Calculated properties

orthorhombic Al3ZnAs3S (Pmn2_1, no. 31), gap: own, wavelength: 589, thickness: 500 by r2SCAN with independent particles and HSEsol's gap, at long wavelengths => static refractive index in the independent-particle approximation 2.76, static birefringence Δn (IPA) 0.020
PdScTe (Pnma) by r2SCAN => density ρ 7.65 g/cc, energy relative to competing phases 329 meV atom⁻¹, cohesive energy (E_coh) 4.32 eV atom⁻¹, total DOS at the Fermi energy 0.69 per eV per atom
rhombohedral Sc2B2N (R-3m, no. 166) by r2SCAN => magnetization M 0.00 Bohr magnetons per atom
tetragonal CaN4 (P4/mbm, no. 127) by r2SCAN, from the Fermi surface => mean plasma frequency 2.99 eV
WSe2 (C2/m), (100) surface by r2SCAN+rVV10 => surface energy 0.18 J m-2
monoclinic Mn2CoCsO6 (C2/m, no. 12) by r2SCAN+U => B0 69 GPa
ZnAl4ON4 (Cmc21) by G0W0 from r2SCAN => G0W0-corrected r2SCAN minimum direct band gap 5.10 eV, difference between the direct and fundamental band gaps (G0W0 from r2SCAN) 0.02 eV
hexagonal HfScB4 (P6/mmm, no. 191), (10-14) face by r2SCAN => surface energy 2.81 J m-2
cubic Sn23Hg4 (I-43m, no. 217), (211) face by r2SCAN+rVV10 (remark: may be polar) => surface energy 0.67 J m-2
trigonal Ge2TeCl3 (P3m1, no. 156) by r2SCAN+rVV10 => ratio of the second-largest to the largest principal plasma energy 1, total solar absorptance of a smooth, flat surface 77 %, visible light transmission (VLT) at 200 nm film thickness 26 %, −Re(ε)/Im(ε) at a wavelength of 555 nm 0.00, reflectivity at 555 nm 21 %, absolute reflectance anisotropy between polarizations at 555 nm 2 points
tetragonal Bi2Mg (I4_122, no. 98) by HSE06 => calculated band gap 0.28 eV
cubic SnMgCa (F-43m, no. 216) by r2SCAN => density ρ 3.35 g/cc, energy relative to competing phases 94 meV atom⁻¹, cohesive energy (E_coh) 2.91 eV atom⁻¹